First-principles data

| Formula | Symmetry | System | Method | Electron mobility μ$_{e}$ (full matrix elements) [cm2/V·s] |
|---|---|---|---|---|
| CsLuO2 | R-3m | carriers: electrons | full matrix elements in PBEsol, on HSE06's bands | 69 |
| PbI$_{2}$ | P6$_{3}$/mmc | carriers: electrons | full matrix elements in PBEsol, on HSE06's bands | 14 |
| CsInO$_{2}$ | R$\bar{3}$m | carriers: electrons | full matrix elements in PBEsol, on HSE06's bands | 140 |